{"formula": "In3Ga2P2As3", "sg": "R3m", "case": "neutral V(Ga) defect (next to 1 As and 3 P), 30-site supercell", "xc": "r2SCAN meta-GGA", "average outward displacement of the defect's nearest neighbors [Å]": -0.572, "maximum change in position of a host atom [Å]": 2.128}
{"formula": "MnS", "sg": "R-3m", "case": "neutral V(S) defect, 28-atom supercell, Mn-rich conditions", "xc": "DFT (PBE)", "formation enthalpy [eV]": 1.91}